First-principles data

amorphous InGaZnO4, O atom (bonded to 2 In, 1 Ga and 1 Zn at 1.90 to 2.24 Å), defect-free, quenched sample 5 / HSE06 on r2SCAN geometries (remark: such values missed their lab check; a learned potential made the glass; the sign means little, as η is near 1) / ¹⁷O QCC (C_Q) -1.75 MHz